Formula, Space group, Case, Functional, Remark, Electron work function [eV]
MgZn2-type UNi2, -, "(10-10) face, 8.4 Å film", DFT-PBEsol, -, 3.6
Mg3PdCu, Cmcm, "(100) surface, 4.5 Å film", rev-vdW-DF2, doubtful, 3.7
CoNi2Al2, -, "slab cut parallel to the (001) plane, about 7 Å thick (on the ordered crystal's own axes), with Cu for the outermost Ni", PBEsol+SOC, -, 4.6
tetragonal YbRu2Ge2, No. 139, "(100) face, 10.5 Å film", DFT-PBEsol, -, 4.3
MgZrZn2, -, "slab cut parallel to the (110) plane, about 9 Å thick, with Ag for the outermost Mg", HISS, -, 4.1
orthorhombic IrIn3, No. 62, "(010) face, 8.3 Å film", DFT-PBEsol, -, 3.9
ordered GeS0.5Se0.5, -, "neutral antisite Ge on the Se sublattice in a sheet, 32-atom cell", DFT-r2SCAN, doubtful, 4.4
ScZrPtPd, -, "slab cut parallel to the (110) plane, about 9 Å thick, with Ag for the outermost Pd", N12, -, 3.4
CoPt5Ni4, P4/mmm, "(110) surface, 3.8 Å film", DFT-HSE06, -, 5.2
tetragonal Zr5Mo, No. 123, "(101) face, 6.4 Å film", DFT-r2SCAN, -, 3.4
Pd2AuBi, -, "slab cut parallel to the (110) plane, about 9 Å thick, with Cu for the outermost Au", HSE12s, -, 4.5
rhombohedral Fe2Co2Al, No. 166, "(10-11) face, 9.9 Å film", DFT-r2SCAN, -, 4.0
GdHg, -, "slab cut parallel to the (110) plane, about 13 Å thick, with La for the outermost Gd", DFT-r2SCAN, -, 2.9
WP2, C2/m, "(100) surface, 11.1 Å film", DFT-HSE06, -, 4.8
tetragonal Nb4GaGe, No. 124, "(101) face, 8.0 Å film", DFT-r2SCAN, -, 3.9
tetragonal TiCoNiCu, No. 99, "(110) face, 6.3 Å film", DFT-r2SCAN, doubtful, 4.7
CeSn, P63/mmc, "(10-10) surface, 3.8 Å film", DFT-HSE06, -, 3.8
monoclinic Mg8In3, No. 12, "(100) face, 9.6 Å film", mBEEF, -, 3.8
BaPdZn2, R3m, "(11-20) surface, 4.4 Å film", DFT-r2SCAN, -, 2.4
trigonal Hf2Ni3CuAl2, No. 156, "(11-20) face, 10.2 Å film", DFT-r2SCAN, -, 4.5
orthorhombic ZrNiGe, No. 62, "(010) face, 5.8 Å film", DFT-r2SCAN, -, 4.3
PdAuNiSn2, P3m1, "(11-20) surface, 8.7 Å film", DFT-HSE06, -, 4.6
orthorhombic Ti3V, No. 63, "(110) face, 10.8 Å film", DFT-HSE06, -, 3.3
Zr2TiN, P63/mmc, "(10-10) surface, 11.0 Å film", DFT (LDA), -, 3.6